First-principles data

Within rVV10, MnMg2IBr5 (Cm, No. 8) (ferromagnetic (001) planes stacked antiferromagnetically) is found to have a net magnetic moment of 0.00 μB per atom.